Calculated properties

Compound  Space group  Method  Result
SrGaAsO  P63mc  r2SCAN  elastic stiffness C11 133 GPa; elastic stiffness C12 48.1 GPa; elastic stiffness C13 35.0 GPa; elastic stiffness C33 96.2 GPa; elastic stiffness C44 35.0 GPa
V₂MnBaLi₂O₈  P3̄, No. 147  r2SCAN+U  E_hull 0.0 meV per atom; theoretical density 4.15 g/cm³